* LiCuNi3O8 (#166): r²SCAN+U density ρ 4.69 g/cm³, decomposition energy (negative if stable) 80 meV per atom